Simulation summary

| compound | symmetry | case | functional | remark | result |
|---|---|---|---|---|---|
| TiAs (titanium arsenide) | No. 194 | external pressure of 7.5 GPa | HSE03 | - | mean density of states in a window of roughly ±0.2 eV centred on E_F 0.317 states/eV per atom |
| SiCl3 | No. 148 | external pressure of 2 GPa | PET-OMAD-S+D3(BJ) (machine-learned potential) | without LO-TO splitting | maximum zone-center phonon frequency (no LO-TO splitting) 631 cm-1 |
| Lu3La5O12 | No. 6 | - | r²SCAN | - | m_e* 0.82 m0 |
| Ni3In2Sn | R32 | - | r²SCAN | - | mean density of states in a window of roughly ±0.4 eV centred on E_F 0.478 states/eV per atom; highest Γ-point phonon frequency of the simulation cell 230.4 cm-1 |
| B3N2As | No. 156 | - | r²SCAN | - | mean density of states in a window of roughly ±0.2 eV centred on E_F 0.072 states/eV per atom; orientationally averaged unscreened plasma frequency 2.912 eV; ab-plane unscreened plasma frequency 3.184 eV; ħω_p,c 2.272 eV; ρ × λ (directional average) 36.24 10⁻¹⁶ Ω m²; basal-plane resistivity scaling figure of merit (ρ_0λ) 31.02 10⁻¹⁶ Ω m² |
| Si4C3Ge | I-42m | -0.5% uniaxial strain along [110] | GGA-PBEsol | - | V/N 12 Å3/atom |
| ZnTe (zinc telluride) | No. 216 | -0.8% [111] uniaxial strain | bond-order (force field) | - | E_strain 0.384 meV atom⁻¹; longitudinal stress in uniaxial tension (+) or compression (−) -0.561 GPa |
| Pd4TiW | No. 123 | - | GGA-PBEsol | - | elastic stiffness c33 305.8 GPa; elastic stiffness c44 103.7 GPa; orientationally averaged unscreened plasma frequency 5.260 eV; ab-plane unscreened plasma frequency 5.951 eV; ħω_p,c 3.490 eV; ρ × λ (directional average) 8.594 10⁻¹⁶ Ω m² |
| WYO4 | No. 15 | - | HSE | doubtful: a missing or small moment may come from starting with too little spin, or none | mean density of states in a window of roughly ±0.4 eV centred on E_F 0.184 states/eV per atom |
| AlGa3P2Sb2 | No. 156 | +1% [11-20] uniaxial strain | r²SCAN | without LO-TO splitting | maximum zone-center phonon frequency (no LO-TO splitting) 427 cm-1 |
| Li3NaSe2 | No. 115 | - | HSEsol | - | computed minimum vertical band gap 3.800 eV |
| Hf2ZrGa3 | Cmmm | - | HSE | - | V/N 18 Å3/atom |
| MoCu3Al2 | P4/mmm | - | r²SCAN | - | mean density of states in a window of roughly ±0.2 eV centred on E_F 0.175 states/eV per atom |
| Fe4LaCa3C4 | No. 107 | biaxially strained by -1.5% in the (100) plane, cell otherwise fixed | r²SCAN | - | average nearest-neighbor distance 2.223 Å; shortest bond length from La to its first coordination sphere 2.822 Å; longest La–X distance (X = first-shell neighbor) 3.430 Å |
| Ta5Ru | Cmmm | - | PET-OMat-S (machine-learned potential) | - | K_0 209 GPa |
| Rb6OPo2 | No. 164 | - | r²SCAN | doubtful | reciprocal of the direction-averaged inverse hole effective mass 1.242 m0 |
| InSiTe2S | No. 5 | external pressure of 0.5 GPa | PET-OMat-S+D3(BJ) (machine-learned potential) | - | frequency of the lowest Γ-point optical mode (negative values denote imaginary frequencies) 30.57 cm-1 |
| AlVO4 (aluminum vanadate) | No. 216 | under biaxial strain of +1% in the (001) plane | HSE | without LO-TO splitting | maximum zone-center phonon frequency (no LO-TO splitting) 1072 cm-1 |
| ScSb3Se3Te3 | No. 6 | - | r2SCAN+rVV10 | - | average distance from the Sc site to its 6 nearest neighbors 2.855 Å |
| PbSe2 | I4/mcm | - | ωB97X | - | computed band-gap energy 4.2 eV |
| GeSi5C2 | No. 25 | under uniaxial strain of +3.6% in the [100] direction, other dimensions fixed | GGA-PBEsol | without LO-TO splitting | maximum zone-center phonon frequency (no LO-TO splitting) 627 cm-1 |
| In7PAs4Sb2 | R3m | - | PET-MAD-S 1.6 (machine-learned potential) | - | formation energy per atom -0.3 eV per atom |
| IrMo2Si3 | No. 123 | under biaxial strain of +3% in the (110) plane | HSE03 | without LO-TO splitting | maximum zone-center phonon frequency (no LO-TO splitting) 364 cm-1 |
| B3N2P | No. 119 | external pressure of 3 GPa | r²SCAN | - | ΔV/V -1.062 % |